Simulation summary

- BMe3 adsorbed on amorphous SiO2 with 4.1 OH per nm², intact molecule, surface coverage 0.69 nm^-2: r²SCAN+rVV10 in VASP (remark: this method missed its lab check; one small patch, and a learned potential made the glass; the surface is metastable, as it has a lower form) adsorption energy (negative if bound) -0.60 eV
- SiHCl3 adsorbate on dimerized Si0.5Ge0.5(100), 2×1 reconstruction, every dimer atom carrying exactly one Cl, intact molecule, surface coverage 0.82 nm^-2: r²SCAN+rVV10 (remark: not checked against measurements; one random arrangement of the alloy) adsorption energy (negative if bound) -0.28 eV
- HfBr4 on 1 ML fcc-site H preadsorbed on Co(0001), intact molecule, surface coverage 1.19 nm^-2: r²SCAN+rVV10 (remark: not checked against measurements) adsorption energy (negative if bound) -0.56 eV
- Ru(C2H5)Cp(CO)2 adsorbed on Ru(0001) precovered with 3.1 C2H5 per nm², 1.59 nm² cell: r²SCAN+rVV10//rev-vdW-DF2 (remark: the same calculation in rev-vdW-DF2 missed its lab check on clean surfaces) adsorption energy (negative if bound) -3.25 eV, change in adsorption energy from the clean surface (positive if weaker) 0.07 eV
- SiF4 adsorbed on Ir(111), with a quarter layer of O in fcc hollows (2×2), coverage 0.98 per nm², intact: vdW-DF2 (remark: not checked against measurements) adsorption energy (negative if bound) -0.29 eV
- Al/Co-terminated CoAl(110) with adsorbed Al(CH2CHCH2)Cl2: r²SCAN+rVV10//rev-vdW-DF2 (remark: the same calculation in rev-vdW-DF2 missed its lab check; some starts fell apart, so it may be short-lived; the slab's lower magnetic state isn't used) adsorption energy (negative if bound) -3.30 eV, formation energy (against Al(s), CH4(g), HCl(g) and H2(g)) -1.75 eV
- H2O adsorbed on a silicon-terminated CoSi2(111) slab precovered with 10.8 oxygen atoms per nm², supercell area of 1.12 nm²: r²SCAN+rVV10//rev-vdW-DF2 (remark: the same calculation in rev-vdW-DF2 missed its lab check on clean surfaces; the surface itself rearranges; the layer rearranges into a lower form than its reference; the layer has a lower arrangement that the search missed; may include a further rebuilding of the surface) adsorption energy (negative if bound) -0.92 eV, change in adsorption energy from the clean surface (positive if weaker) -0.46 eV
- Zr(NEtMe)4 adsorbed on a free monolayer of MoS2, intact molecule, surface coverage 0.72 nm^-2: rev-vdW-DF2//r²SCAN+rVV10 (remark: not checked against measurements) adsorption energy (negative if bound) -0.86 eV
- CHF3 on pristine cubic (bixbyite) In2O3(111), intact molecule, surface coverage 0.56 nm^-2: ωB97M-V//r²SCAN+rVV10 (remark: not checked against measurements) adsorption energy (negative if bound) -0.63 eV
- O2 adsorbed on bare wurtzite ZnO(10-10), coverage 0.75 per nm², intact: RPBE-D3//r²SCAN+rVV10 (remark: not checked against measurements) adsorption energy (negative if bound) -0.13 eV
- SiMeCl3 adsorbed on Si(100)-(2×1), with one H on each dimer atom, intact molecule, surface coverage 0.85 nm^-2: HSE06-D3//r²SCAN+rVV10 (remark: not checked against measurements) adsorption energy (negative if bound) -0.46 eV
- HF precursor or reactant on a fluorinated α-Al2O3(0001) surface with 15.3 bridging fluorine atoms per nm², intact molecule, surface coverage 0.73 nm^-2: RPBE-D3//r²SCAN+rVV10 (remark: not checked against measurements) adsorption energy (negative if bound) -0.14 eV
- Zn(N(CH3)2)(C2H5) adsorbed on Mo(110): r²SCAN+rVV10//rev-vdW-DF2 (remark: the same calculation in rev-vdW-DF2 missed its lab check) adsorption energy (negative if bound) -2.98 eV, formation energy (against Zn(s), CH4(g), NH3(g) and H2(g)) 2.09 eV
- SiMeCl3 adsorbed on bare NiAl(110), intact molecule, surface coverage 1.08 nm^-2: rev-vdW-DF2 (remark: the same calculation in r2SCAN+rVV10 missed its lab check; at best metastable, as a reacted form is lower in r2SCAN+rVV10) adsorption energy (negative if bound) -0.38 eV
- atomic Cl adsorbed on Ge(100)-(2×1), with one SH and one H on each dimer, and every SH on the same side of the row, coverage 0.78 per nm²: r²SCAN+rVV10 (remark: not checked against measurements; a self-trapped state could be lower; the gap nearly closes, so it's sensitive to the cell and method) adsorption energy (negative if bound) -1.89 eV, adsorption energy (against half a free Cl2 molecule) -0.58 eV
- ZrCp(NMe2)3 adsorbed on bare NiSi(010), in the setting Pnma, whose b is the shortest axis, intact molecule, surface coverage 0.44 nm^-2: vdW-DF2 (remark: not checked against measurements; the thin slab distorts; the surface is metastable, as it has a lower form) adsorption energy (negative if bound) -0.92 eV
- O2(ads) on bare β-phase Si3N4(0001), intact molecule, surface coverage 0.67 nm^-2: rev-vdW-DF2//r²SCAN+rVV10 (remark: not checked against measurements; the surface is metastable, as it has a lower form; at best metastable, as a reacted form is lower in r2SCAN+rVV10) adsorption energy (negative if bound) -1.41 eV
- trimethyl(pyrrolidino)silane adsorbed on bare Cu(111), intact molecule, surface coverage 0.67 nm^-2: vdW-DF2 (remark: the same calculation in r2SCAN+rVV10 missed its lab check) adsorption energy (negative if bound) -0.64 eV
- O adatom on clean Cu2O(111), surface coverage 0.81 /nm²: r²SCAN+rVV10 (remark: not checked against measurements; the gap nearly closes, so it's sensitive to the cell and method; the surface is metastable, as it has a lower form; a bond of the surface opens) adsorption energy (negative if bound) -4.17 eV, adsorption energy (against half a free O2 molecule) -1.34 eV
- HCl(ads) on TiSi2(111) (C54 phase, Si termination) with a precoverage of 8.8 Si/nm², supercell area of 1.36 nm²: optB88-vdW//rev-vdW-DF2 (remark: the same calculation in rev-vdW-DF2 missed its lab check on clean surfaces) adsorption energy (negative if bound) -0.28 eV, change in adsorption energy from the clean surface (positive if weaker) -0.03 eV
- C2H6 on the (111) surface of rhodium: optB88-vdW//rev-vdW-DF2 (remark: the same calculation in rev-vdW-DF2 missed its lab check) adsorption energy (negative if bound) -0.35 eV, formation energy (against CH4(g) and H2(g)) 0.36 eV
- C2H6 adsorbed on Co/Si-terminated CoSi(100): optB88-vdW//rev-vdW-DF2 (remark: the same calculation in rev-vdW-DF2 missed its lab check) adsorption energy (negative if bound) -0.40 eV, formation energy (against CH4(g) and H2(g)) 0.31 eV
- WF6 on an initially clean (110) surface of InP, intact molecule, surface coverage 0.68 nm^-2: r²SCAN+rVV10 (remark: this method missed its lab check) adsorption energy (negative if bound) -0.86 eV
- fluorinated m-ZrO2(-111) (18.0 F/nm²) with adsorbed H2O2, intact molecule, surface coverage 0.75 nm^-2: r²SCAN+rVV10 (remark: not checked against measurements; the surface is metastable, as it has a lower form; a bond of the surface opens) adsorption energy (negative if bound) -1.08 eV
- PH3 adsorbate on chlorinated P2_1/c HfO2(-111), 2.3 terminal and 6.9 bridging Cl nm⁻², intact molecule, surface coverage 0.76 nm^-2: r²SCAN+rVV10 (remark: not checked against measurements) adsorption energy (negative if bound) -0.23 eV
- O2 adsorbed on 4H-SiC(0001), with one H on each top Si atom, coverage 1.02 per nm², intact: r²SCAN+rVV10 (remark: not checked against measurements; at best metastable, as a reacted form is lower in r2SCAN+rVV10) adsorption energy (negative if bound) -0.08 eV
- NEt3 adsorbed on TiN(111), with a full layer of O in the places of the next N, and H on one O in three, coverage 1.08 per nm², intact: rev-vdW-DF2 (remark: not checked against measurements; an idealized termination; at best metastable, as a reacted form is lower in r2SCAN+rVV10) adsorption energy (negative if bound) -0.53 eV
- AlMe2Cl adsorbed on bare θ-TaN(0001), ending in Ta, coverage 1.12 per nm², intact: r²SCAN+rVV10 (remark: this method missed its lab check; counts from the monomer, though the vapour can be largely dimers; the surface is metastable, as it has a lower form; at best metastable, as a reacted form is lower in r2SCAN+rVV10) adsorption energy (negative if bound) -2.65 eV
- SiBr4 adsorbed on Si-terminated hexagonal MoSi2(10-11): rev-vdW-DF2 (remark: this method missed its lab check) adsorption energy (negative if bound) -0.53 eV, formation energy (against HBr(g), SiH4(g) and H2(g)) -3.53 eV
- Al(C2H5)3* on Al/Sc-terminated Al3Sc(111) precovered with 6.9 Cl*/nm², supercell area of 1.16 nm²: optB88-vdW//rev-vdW-DF2 (remark: the same calculation in rev-vdW-DF2 missed its lab check on clean surfaces) adsorption energy (negative if bound) -0.99 eV
- SiCl4 on the fluorinated β-Ga2O3(010) surface carrying 2.9 terminal and 8.7 bridging F atoms per nm², intact molecule, surface coverage 0.73 nm^-2: RPA@PBEsol//r²SCAN+rVV10 (remark: not checked against measurements; the surface is metastable, as it has a lower form; at best metastable, as a reacted form is lower in r2SCAN+rVV10) adsorption energy (negative if bound) -0.40 eV